DFT results

Crystal & Space group & System & Functional & Remark & Result \\
\hline
Al2 In1 N6 Sc3 & P3m1 & at 2 GPa & PBEsol & - & lattice parameter along the a axis 3.082 Å; c 15.10 Å; ρ_calc 5.181 g/cm3; average nearest-neighbor distance 2.160 Å; smallest first-neighbour distance of scandium 2.182 Å; longest Sc–X distance (X = first-shell neighbor) 2.207 Å \\
Mg1 O2 Zn1 & R-3m & -2% uniaxial strain along [0001] & PBEsol & - & ⟨ε⊥⟩ 0.498 % \\
As (arsenic) & - & two-dimensional (2D) nanosheet, +2% uniaxial strain in its plane, at right angles to a shortest lattice vector & PBEsol & - & in-plane strain perpendicular to the loading direction -0.863 % \\
Al4 In1 Sb5 & R3m & at 2 GPa & PBE0 & - & computed smallest valence-to-conduction band gap at the same k-point 2.264 eV \\
C2 N3 Ti5 & I4/mmm & on the lattice of Hf5C2N3 & PBEsol & - & average nearest-neighbor distance 2.227 Å; average nearest-neighbor distance at the 6-coordinate Ti site 2.270 Å \\
C1 Hf1 O1 Sr1 & R3m & -0.8% biaxial strain in the (0001) plane & HSE06@PBE & - & computed smallest valence-to-conduction band gap at the same k-point 1.760 eV \\
La2ScInO6 & P21/c & - & MACE-MPA-0 (machine-learned potential) & - & volume 14 Å³/atom \\
GaAlSe3 & R-3c & - & MACE-MPA-0 (machine-learned potential) & - & elastic constant C44 13.53 GPa \\
Ge1 Mg2 O6 Ti1 & R3 & +0.8% uniaxial strain along [0001] & MACE-MPA-0 (machine-learned potential) & - & elastic strain energy 0.452 meV atom⁻¹; axial stress under uniaxial loading (tensile positive) 1.758 GPa \\
C1 In2 K1 P1 & P4mm & - & PBEsol & - & enthalpy of formation 0.5 eV per atom \\
Sn4 Te5 Zn1 & I4/mmm & - & r²SCAN & - & ρ_calc 6.349 g/cm3; average nearest-neighbor distance 2.976 Å; lattice parameter along the a axis 4.461 Å; c 30.98 Å; average distance from the Te site to its first coordination shell 3.105 Å \\
PbZrO3 (lead zirconium oxide) & P4mm & +1% biaxial strain in the (001) plane & HSE06@PBE & - & computed smallest valence-to-conduction band gap at the same k-point 3.590 eV \\
Hf1 Si4 Ta1 & Amm2 & on the lattice of TiTaSi4 & PBEsol & - & DOS within ~0.2 eV of EF 0.389 states/eV per atom \\
ScLuAl2O6 & I-42m & - & r²SCAN & without LO-TO splitting & highest Γ-point phonon frequency 846 1/cm \\
alpha-TeVO4 & P21/c & +4.5% uniaxial strain along [100], other dimensions held & PBE & - & average nearest-neighbor distance 1.860 Å; smallest first-neighbour distance of vanadium 1.707 Å; longest V–X distance (X = first-shell neighbor) 2.098 Å \\
Be2 Cd1 N2 & P-3m1 & - & PBEsol & - & volume 9 Å³/atom \\